* aluminum monophosphide (I-4m2), at a (001) biaxial strain of -0.8%: DFT (LDA) calculated widest gap near the Fermi level 1.431 eV, calculated gap between filled and empty levels 1.431 eV; vs experiment: unstrained AlP (F-43m): band gap 2.45 eV (300 K)
* lithium zinc orthogermanate (Pc), N_O (site 3 of 4), dopant: N, 12.5%: HSE06@PBE (remark: doubtful) calculated widest gap near the Fermi level 2.182 eV